{"compound": "TaVC2", "space_group": "I41/amd", "method": "DFT (r2SCAN)", "shear modulus [GPa]": 208, "E [GPa]": 505}
{"compound": "Cs6NbSb3", "space_group": "P21/m", "method": "r²SCAN+rVV10", "shear modulus [GPa]": 8, "E [GPa]": 21}
{"compound": "MgTeO3", "space_group": "Pnma", "method": "DFT-PBEsol", "shear modulus [GPa]": 62, "E [GPa]": 154}
{"compound": "B24SbAs23", "space_group": "P31m", "method": "r²SCAN+rVV10", "shear modulus [GPa]": 137, "E [GPa]": 311}
{"compound": "CdBeTe2", "space_group": "P-42c", "method": "r²SCAN+rVV10", "shear modulus [GPa]": 23, "E [GPa]": 60}
{"compound": "Cr2WO6", "space_group": "Pbcn", "method": "r²SCAN+U", "shear modulus [GPa]": 120, "E [GPa]": 305}
{"compound": "NiRuSbTe3", "space_group": "P21", "method": "DFT (r2SCAN)", "shear modulus [GPa]": 55, "E [GPa]": 136}
{"compound": "Na3Pd4Sc3Te14", "space_group": "R3m", "method": "r²SCAN+rVV10", "shear modulus [GPa]": 20, "E [GPa]": 53}
{"compound": "Ag3AsSe4", "space_group": "Pmn21", "method": "DFT (r2SCAN)", "shear modulus [GPa]": 11, "E [GPa]": 30}
{"compound": "Pd6Cu3Al", "space_group": "P21/m", "method": "DFT (r2SCAN)", "shear modulus [GPa]": 38, "E [GPa]": 106}
{"compound": "GdO(OH)", "space_group": "P21/m", "method": "DFT (r2SCAN)", "shear modulus [GPa]": 54, "E [GPa]": 139}
{"compound": "HfCu4Al8", "space_group": "I4/mmm", "method": "DFT (r2SCAN)", "shear modulus [GPa]": 68, "E [GPa]": 172}
{"compound": "Dy3Ni13B2", "space_group": "P6/mmm", "method": "DFT (r2SCAN)", "shear modulus [GPa]": 84, "E [GPa]": 216}
{"compound": "Lu2Mg2O5", "space_group": "Cmcm", "method": "DFT (r2SCAN)", "shear modulus [GPa]": 93, "E [GPa]": 232}
{"compound": "ordered Rb0.5Na0.5SmO2", "space_group": "P63/mmc", "method": "DFT (r2SCAN)", "shear modulus [GPa]": 46, "E [GPa]": 117}
{"compound": "CaSc2Zr10C8O8", "space_group": "R-3m", "method": "DFT (r2SCAN)", "shear modulus [GPa]": 76, "E [GPa]": 186}
{"compound": "Sc3HfCu8", "space_group": "P4/mmm", "method": "DFT (r2SCAN)", "shear modulus [GPa]": 48, "E [GPa]": 127}
{"compound": "BiO2", "space_group": "P21", "method": "DFT (r2SCAN)", "shear modulus [GPa]": 39, "E [GPa]": 103}
{"compound": "NaMg2GaTe4", "space_group": "I-42m", "method": "r²SCAN+rVV10", "shear modulus [GPa]": 10, "E [GPa]": 26}
{"compound": "ordered Mn3Fe2Ge2.5Si0.5", "space_group": "P1", "method": "DFT (r2SCAN)", "shear modulus [GPa]": 54, "E [GPa]": 140}
{"compound": "Os2SbP7", "space_group": "P1", "method": "r²SCAN+rVV10", "shear modulus [GPa]": 84, "E [GPa]": 209}
{"compound": "LaB3N", "space_group": "I4/mmm", "method": "DFT (r2SCAN)", "shear modulus [GPa]": 81, "E [GPa]": 205}
{"compound": "Li2LaAlTe4", "space_group": "I-42m", "method": "r²SCAN+rVV10", "shear modulus [GPa]": 19, "E [GPa]": 48}
{"compound": "BaZn3O4", "space_group": "I-42m", "method": "r²SCAN+rVV10", "shear modulus [GPa]": 32, "E [GPa]": 86}